Calculated properties

clean Ru(0001) surface, reaction Ru(tmm)(CO)3 → Ru(tmm)(CO)2* + CO* (Ru(tmm)(CO)3 = tricarbonyl(trimethylenemethane)ruthenium) at a full inhibitor layer of (3-aminopropyl)triethoxysilane (bound by APTES → SiC9H22NO3* + ½ H2; 1.3 per nm²), less one molecule per cell,, lateral cell area: 1.57 nm²; r2SCAN+rVV10 (remark: not checked against measurements; from a constrained structure, not a true saddle); transition-state level, with the zero of energy at the separated reactants: -4.05 eV; ΔE‡ shift of the TS level by the inhibitor (inhibited − uninhibited, best site on each): -0.11 eV
clean W(110) surface, reaction HfCp2Me2 → Hf(C5H5)2Me* + Me* (HfCp2Me2 = bis(cyclopentadienyl)dimethylhafnium) at a full inhibitor layer of butanethiol (bound by BuSH → C4H9S* + ½ H2; 6.1 per nm²), less one molecule per cell,, lateral cell area: 1.48 nm²; optB88-vdW//r2SCAN+rVV10 (remark: not checked against measurements; from a constrained structure, not a true saddle; the reference layer relaxed to a lower form); transition-state level, with the zero of energy at the separated reactants: 3.73 eV; E<sub>a</sub> from the adsorbed state: 4.51 eV
(-111) facet of monoclinic HfO<sub>2</sub> bearing 2.3 terminal and 2.3 bridging hydroxyl (OH) groups per square nanometer, reaction O-H* + Ru(tmm)(CO)3 → O-Ru(CO)3(tmm·H)* (Ru(tmm)(CO)3 = tricarbonyl(trimethylenemethane)ruthenium), lateral cell area: 1.31 nm²; ωB97M-V//r2SCAN+rVV10 (remark: r2SCAN+rVV10 missed its lab check on barriers; a lower path may exist; the reference surface relaxed to a lower form; the surface rearranged as it relaxed); transition-state level, with the zero of energy at the separated reactants: 0.65 eV
bare TiN(100), reaction LaCp3 → La(C5H5)2* + C5H5* (LaCp3 = tris(cyclopentadienyl)lanthanum) at a full inhibitor layer of butanethiol (bound by BuSH → C4H9S* + ½ H2; 5.6 per nm²), 1.78 nm² cell; optB88-vdW//r2SCAN+rVV10 (remark: not checked against measurements; a surface atom is drawn up, over an unknown barrier; its electronic state is in doubt; the inhibitors move aside, over an unknown barrier; the reference layer relaxed to a lower form; the top may be a constrained point on the way into the layer); transition-state level, with the zero of energy at the separated reactants: 8.04 eV; ΔE‡ shift of the TS level by the inhibitor (inhibited − uninhibited, best site on each): 8.87 eV
clean Cu(111) surface, reaction [C8H17O3P]H* + Ru(EtCp)2 → [C8H17O3P]Ru(EtCp)* + EtCpH (Ru(EtCp)2 = bis(ethylcyclopentadienyl)ruthenium) at a full inhibitor layer of octylphosphonic acid (bound by OctPO3H2 → PC8H18O3* + ½ H2; 5.4 per nm²), less one molecule per cell,, lateral cell area: 1.48 nm²; r2SCAN+rVV10 (remark: not checked against measurements; from a constrained structure, not a true saddle; the reference layer relaxed to a lower form); transition-state level, with the zero of energy at the separated reactants: 7.03 eV; E<sub>a</sub> from the adsorbed state: 7.54 eV